First-principles data

BaNaAuF6 (space group C2) by r2SCAN+D3(BJ) => volume 16.8 Å³/atom
MgZnO2 (space group C2/m) by r²SCAN => shortest Zn nearest-neighbour distance 2.127 Å, longest Zn–X distance (X = first-shell neighbor) 2.138 Å